{"formula": "intermetallic Ba10InAl10Bi", "sg": "Pmm2", "xc": "DFT (PBEsol)", "formation energy [eV per atom]": -0.38}